Calculated properties

When LiGaS2 [Pna21] is calculated with r²SCAN, the ΔHf is -1.2 eV/atom. When Bi₄Ce₃Pd₃ [I4̄3d] is calculated with r2SCAN+rVV10, corrected for spin-orbit coupling, the ΔHf is -0.9 eV/atom.